First-principles data

LiGeBO4 (I-4); r²SCAN; magnetic moment per atom: 0.00 μB per atom
CoMoO5P (#74); r²SCAN+U; magnetic moment per atom: 0.00 μB per atom
LiMnSe2 (#156); r²SCAN+rVV10; calculated band gap: 0.00 eV
Ir3LaSiY (#166); r²SCAN; bulk modulus B: 175 GPa
Gd2O7Os (#4); r²SCAN; maximum local magnetic moment: 6.83 μB; μ_0M_s: 0.00 T; energy change from FM to the most stable non-FM ordering: -1.4 meV per magnetic atom
As2AuCs (#12); r²SCAN+rVV10; shear modulus of elasticity: 13 GPa; E-modulus: 34 GPa
Co10Ge3O16 (#166); r²SCAN+U+rVV10; density: 5.99 g cm⁻³; E_compound − E_competing phases: -7 meV per atom
Au2P7 (#12); r²SCAN; magnetic moment per atom: 0.00 μB per atom
VCrH2 (R-3m), no spin; r²SCAN; density: 6.17 g cm⁻³; cohesive energy Ec: 3.21 eV per atom; total density of states (TDOS) at EF: 0.78 per eV per atom
CN3ScTa2Ti (#156); r²SCAN; magnetic moment per atom: 0.00 μB per atom
Cl6CsNiW (#156); r²SCAN+U+rVV10 (remark: the magnetic order is undecided); maximum local magnetic moment: 1.90 μB; μ_0M_s: 0.00 T; energy change from FM to the most stable non-FM ordering: -6 meV per magnetic atom
B4Co2GdNi2 (#59); r²SCAN; E_f: -0.41 eV per atom
B2C6Ca (#38); r²SCAN; E_f: -0.20 eV per atom
half-Heusler AuLiSb; r²SCAN; volume per atom: 21.1 Å³ per atom
AuBa2P2 (#12); GGA-PBE; E_f: -0.92 eV per atom
Rb3Ag2Au5 (Cmmm); r²SCAN; volume per atom: 27.9 Å³ per atom